Q: What does AM05 give for Ge substituting for C (2-fold site) in CsC2N5 (C2/c) (1 in 8) (remark: doubtful: it includes the strain energy of another functional's geometry)?
A: The substitution energy E_sub is 2.74 eV.

Q: What does rVV10 give for Bi substituting for Se in Ta2CrS5Se (Cm) (1 in 4) (remark: doubtful: the cell isn't fully relaxed)?
A: The substitution energy E_sub is 1.56 eV.

Task: estimate the PBEsol result for a Ga_Rh center in Ti2Rh (I4/mmm) (1 of 9 replaced).
Answer: substitution energy E_sub 1.19 eV

Q: What does r²SCAN give for Ir substituting for Nb (5-fold site) in gamma-Nb4N3 (I4/mmm) (1 in 20)?
A: The substitution energy E_sub is 3.37 eV.